DFT results

1. rhombohedral GaAlNAs (R3m, no. 160), at the lattice parameters of GaAlNP: PET-OMAD-S (machine-learned potential) minimum optical phonon frequency ω_min at the Γ point (imaginary modes negative) 51.81 cm-1
2. tetragonal LiMgBN2 (I-4m2, no. 119): GGA-PBEsol minimum optical phonon frequency ω_min at the Γ point (imaginary modes negative) 250.5 cm-1
3. HfRuCuSi2 (I-4m2), +2.25% biaxial strain in the (001) plane: GGA-PBEsol minimum optical phonon frequency ω_min at the Γ point (imaginary modes negative) 109.7 cm-1
4. rhombohedral TlBiSTe (R3m, no. 160), at the lattice parameters of KBiSTe: HSE minimum optical phonon frequency ω_min at the Γ point (imaginary modes negative) 37.22 cm-1